Crystal & Space group & System & Theory & Remark & Result \\
\hline
La2RuSi & R3m & neutral point defect B_i, 28-atom cell, chemical potentials of the pure elements & PET-MAD-S 1.6 (machine-learned potential) & - & ΔEf 0.7 eV \\
BeSe2TeZn2(11-20) surface & P3m1 & 9.9-Å-thick slab & hybrid DFT (HSE06) & - & ionization energy 6.1 eV \\
Cd3Zr & Pm-3m & neutral point defect C_i, supercell of 32 atoms, under cadmium-rich conditions & r²SCAN+D3(BJ)-ATM & - & ΔEf 0.2 eV \\
AsCl6Na2Rb & R-3 & - & hybrid DFT (HSE06) & doubtful & effective mass of electrons 1.28 m_0 \\
Mo5Nb5W2 & C2/m & - & rev-vdW-DF2 & - & electronic DOS in a window of about ±0.4 eV centered on the Fermi energy 0.608 states/eV per atom \\
AlPd2Zr3 & P4/mmm & - & PET-MAD-S 1.6 (machine-learned potential) & doubtful: it relaxed to a cell whose proportions differ from the given one's by over 8% & bulk modulus B 115 GPa \\
Sr2Pd3InSn4 & P-4m2 & neutral In interstitial, 30-atom cell & DFT-PBEsol & - & electronic DOS in a window of about ±0.4 eV centered on the Fermi energy 0.362 states/eV per atom \\
STeW & - & point defect Sb_Te in a sheet, substituted fraction x = 1/12 & r²SCAN+rVV10 & - & substitution energy 1.4 eV \\
Bi2Cs5K & P-6m2 & point defect Ba_K, substituted fraction x = 1/4 & DFT-PBEsol & - & electronic DOS in a window of about ±0.4 eV centered on the Fermi energy 0.233 states/eV per atom \\
CaIrY(110) surface & F-43m & 16.6-Å-thick slab & N12-SX & - & E_vac − E_CBM 2.8 eV \\
Hf4N & Cmmm & - & DFT-PBEsol & - & mean atomic volume 18 Å³/atom \\
L11 PtCu & R-3m & Cd substituting for Pt, 12.5% Cd & DFT-PBEsol & - & electronic DOS in a window of about ±0.4 eV centered on the Fermi energy 0.522 states/eV per atom \\
hexagonal chromium disilicide & - & point defect Mn_Si, substituted fraction x = 1/18 & MACE-MPA-0 (machine-learned potential) & - & substitution energy 0.8 eV \\
AlLaPtSi2 & I4mm & - & PET-OMAD-S (machine-learned potential) & - & elastic stiffness c44 48.78 GPa; Poisson's ratio (Hill) 0.334; polycrystalline longitudinal sound velocity 4.628 km s⁻¹; speed of sound (shear waves, polycrystal) 2.310 km s⁻¹; Debye temperature from elastic constants 291.6 K \\
AuI4K5(100) surface & I4/mmm & 9.8-Å-thick slab & DFT (LDA) & - & E_vac − E_CBM 2.2 eV \\
VCuAl & - & (001) film, about 8 Å thick, with Mn for the outermost Cu & optB86b-vdW & - & electronic DOS in a window of about ±0.2 eV centered on the Fermi energy 0.888 states/eV per atom; spin polarisation in the vicinity of the Fermi level -14.93 %; largest atomic spin magnetic moment 3.631 Bohr magnetons \\